Computed values

Task: estimate the r2SCAN meta-GGA result for the (01-18) surface of Ca2SnGeTe4 (space group R-3m).
Answer: ionization energy 4.50 eV